CoPd (P-6m2), (11-20) surface, 5.3 Å film | PET-OMat-S (machine-learned potential) | specific surface energy: 1.7 J m⁻²
Ge2SiN4 (P21/m), Al on the Ge site (site 2 of 2), substituted fraction x = 1/8 | PET-OMat-S (machine-learned potential) | energy of substitution: -1.6 eV
orthorhombic SrZrO3 (100) surface (Pnma), film thickness 5.9 Å | GGA-PBE | ionization energy: 5.0 eV
MnFePtNi (P4mm), neutral Pt vacancy, 32-atom cell, from the pure elements | r2SCAN meta-GGA (remark: doubtful: it includes the strain energy of another functional's geometry) | defect formation energy: 2.1 eV